{"compound": "orthorhombic V2MoO8(010)/tetragonal In2S3(001) interface", "method": "r2SCAN+rVV10 with HSE06 band edges", "valence offset (film less substrate) [eV]": -2.13, "conduction offset (film less substrate) [eV]": -2.11}
{"compound": "tetragonal SrO2(001)/tetragonal Ga2AsP(001) [zincblende (100)] interface", "method": "r2SCAN+rVV10 with HSE06 band edges", "valence offset (film less substrate) [eV]": -2.14, "conduction offset (film less substrate) [eV]": 0.81}
{"compound": "spinel ZnCr2O4(110)/mullite-type Bi2Al4O9(100) interface", "method": "r2SCAN+rVV10 with HSE06 band edges", "valence offset (film less substrate) [eV]": -0.82, "conduction offset (film less substrate) [eV]": -0.42}
{"compound": "tetragonal ZnSiAs2(110)/tetragonal MgSiAs2(110) interface", "method": "r2SCAN+rVV10 with dielectric-dependent hybrid r2SCAN band edges", "remark": "this method missed its lab check", "valence offset (film less substrate) [eV]": 0.47, "conduction offset (film less substrate) [eV]": 0.27}
{"compound": "cubic ScPtSb(110)/orthorhombic MoO3(100) interface", "method": "r2SCAN+rVV10 with HSE06 band edges", "valence offset (film less substrate) [eV]": 3.18, "conduction offset (film less substrate) [eV]": 0.75}
{"compound": "I-4 ZnAl2Se4(100) on Fd-3m Ge(100)", "method": "r2SCAN+rVV10 with HSE06 band edges", "valence offset (film less substrate) [eV]": -1.66, "conduction offset (film less substrate) [eV]": 0.90}
{"compound": "sulvanite-type Cu3TaTe4(110)/spinel ZnCr2O4(110) interface", "method": "r2SCAN+rVV10 with HSE06 band edges", "valence offset (film less substrate) [eV]": 1.91, "conduction offset (film less substrate) [eV]": -0.71}
{"compound": "cubic BP(100)/orthorhombic ScAlN2(010) [wurtzite (10-10)] interface", "method": "r2SCAN+rVV10 with HSE06 band edges", "valence offset (film less substrate) [eV]": 2.31, "conduction offset (film less substrate) [eV]": 0.05}